{"formula": "ordered HgSe0.2S0.8", "sg": "P3m1", "xc": "r²SCAN+rVV10", "volume per atom [Å³/atom]": 26.3}
{"formula": "Na2Ge3P3", "sg": "C2/m", "xc": "r2SCAN meta-GGA", "total magnetic moment per atom [Bohr magnetons per atom]": 0.00}